- elpasolite Cs2NaYF6 [Fm-3m]: DFT (PBEsol) incompressibility 37 GPa